Simulation summary

Experimentally, the (310) surface of Mo (Im-3m) has a work function of 4.13 eV ((310) face, relative to emitter average, field emission). A (310)-oriented surface of Mo [Im-3m] was studied in r2SCAN meta-GGA, where its work function φ equals 3.84 eV.
A (10-10)-oriented surface of ordered Ta0.5Nb0.5N [P63/mmc] was studied in r2SCAN meta-GGA, where its work function φ equals 4.61 eV.
A (10-12)-oriented surface of NbC8 [P6/mmm] was studied in GGA-PBEsol, where its work function φ equals 4.48 eV.
A (110)-oriented surface of YNbB4 [Pbam] was studied in r2SCAN meta-GGA, where its work function φ equals 3.79 eV.
A (110)-oriented surface of Ta5As4 [I4/m] was studied in r²SCAN+rVV10, where its work function φ equals 4.08 eV.
Within r2SCAN meta-GGA, a (10-12)-oriented surface of ZrBeSi [P63/mmc] is found to have a work function φ of 4.40 eV.
A (110)-oriented surface of ordered W0.5Mo0.5Si2 [P4/mmm] was studied in r2SCAN meta-GGA, where its work function φ equals 4.17 eV.
A (112)-oriented surface of Pd5Ag3Au4 [P-4m2] was studied in r2SCAN meta-GGA, where its work function φ equals 4.96 eV.
Within r2SCAN meta-GGA, a (211)-oriented surface of Mg2ZnGa [I4/mcm] is found to have a work function φ of 3.66 eV.
Within r2SCAN meta-GGA, the (100) surface of LaFeC2 [Amm2] is found to have a work function φ of 1.89 eV.
A (11-20)-oriented surface of Ti2CoRu2IrAl2 [R3m] (non-spin-polarized) was studied in r2SCAN meta-GGA, where its work function φ equals 4.57 eV.
Within r²SCAN+rVV10, a (010)-oriented surface of PaPo2Te3 [Cmcm] is found to have a work function φ of 4.60 eV.
Within r2SCAN meta-GGA, the (211) surface of Ta2WTc [Fm-3m] is found to have a work function φ of 4.06 eV.
A (10-10)-oriented surface of WSiC2 [P63mc] was studied in r2SCAN meta-GGA, where its work function φ equals 4.13 eV.
A (10-10)-oriented surface of Zr3N2 [R-3c] was studied in r2SCAN meta-GGA, where its work function φ equals 3.29 eV.
Within r²SCAN+D3, a (0001)-oriented surface of Ge3Se4 [R-3m] is found to have a work function φ of 5.20 eV.
A (110)-oriented surface of Sc2Cd2O [Fd-3m] was studied in r²SCAN+rVV10, where its work function φ equals 3.09 eV.
Within r2SCAN meta-GGA, the (112) surface of Na2BaO [I4/mmm] is found to have a work function φ of 2.11 eV.
A (151)-oriented surface of Y5Ge6 [Cmmm] was studied in r2SCAN meta-GGA, where its work function φ equals 3.68 eV.
A (10-14)-oriented surface of YMgAl [P63/mmc] was studied in GGA-PBEsol, where its work function φ equals 3.69 eV.
A (311)-oriented surface of Ir6Zn2B [Fm-3m] was studied in r2SCAN meta-GGA, where its work function φ equals 5.04 eV.
Within r2SCAN meta-GGA, a (10-14)-oriented surface of AgPdAl2O4 [R-3m] is found to have a work function φ of 4.72 eV.
Within r2SCAN meta-GGA, a (10-10)-oriented surface of Ba3IrN3 [P63/m] is found to have a work function φ of 2.19 eV.
Within r2SCAN meta-GGA, a (10-10)-oriented surface of MAX-phase Zr2GaC is found to have a work function φ of 3.35 eV.
Within r2SCAN meta-GGA, a (111)-oriented surface of L12 TiNi3 [Pm-3m] (non-spin-polarized) is found to have a work function φ of 4.96 eV.
Within r²SCAN+rVV10, a (10-11)-oriented surface of Re2Os [P63/mmc] is found to have a work function φ of 5.01 eV.
The (101) surface of IrV2O6 [P42/mnm] was studied in r2SCAN meta-GGA, where its work function φ equals 6.67 eV.
A (211)-oriented surface of AgZnIn4 [P4/nbm] was studied in r2SCAN meta-GGA, where its work function φ equals 3.87 eV.
The (11-24) surface of TaBeB [P63/mmc] was studied in r2SCAN meta-GGA, where its work function φ equals 4.53 eV.
Within r2SCAN meta-GGA, a (111)-oriented surface of Zr2N [P42/mnm] is found to have a work function φ of 3.87 eV.
A (10-15)-oriented surface of ZnSi2 [P63/mmc] was studied in r²SCAN+D4, where its work function φ equals 4.28 eV.
Within r2SCAN meta-GGA, a (021)-oriented surface of ScGe2 [Cmcm] is found to have a work function φ of 4.70 eV.